Computed values

When the reaction BuSH → SBu* + H* (by S-H scission; BuSH = butanethiol) on bare C54 TiSi2(001) surface (1.57 nm² supercell) is calculated with r²SCAN+rVV10 (remark: the slab has a lower form), the S–H separation at the saddle point for the bond that breaks is 1.60 angstrom, the lower bound on the magnitude of the imaginary vibrational frequency at the transition state is 754 1/cm and the zero-point energy of the transition state less that of the separated reactants is -0.09 eV.